Simulation summary

Formula & Case & Theory & Remark & Result \\
\hline
amorphous Al$_2$O$_3$ surface with an OH density of 7.2 nm⁻² & reaction O-H* + MoO2Cl2 → O-MoO2Cl* + HCl at a full inhibitor layer of acetylacetone (enol) (bound by Hacac + OH* → C5H7O2* + H2O; 3.6 per nm²), surface cell area 1.11 nm² & HSE06-D3(BJ)//r2SCAN+rVV10 & not checked against measurements; one patch of a glass that a learned potential made; the slab has a lower form & saddle-point energy relative to the isolated reactants 0.80 eV; reaction barrier from the adsorbed state 1.26 eV; reaction energy from the separated reactants to the adsorbed products 0.54 eV; reaction energy including product desorption, relative to the separated reactants 0.77 eV \\
bare W(110) surface & reaction Hf(NEtMe)4 → C12H31HfN4* + H* (by C-H scission; Hf(NEtMe)4 = tetrakis(ethylmethylamido)hafnium) at a full inhibitor layer of aniline (bound by aniline → C6H6N* + ½ H2; 2.0 per nm²), surface cell area 1.48 nm² & rev-vdW-DF2//r2SCAN+rVV10 & not checked against measurements; an unconfirmed saddle & saddle-point energy relative to the isolated reactants -0.44 eV; reaction barrier from the adsorbed state 0.54 eV; ΔE‡ shift of the TS level by the inhibitor (inhibited − uninhibited, best site on each) 2.38 eV \\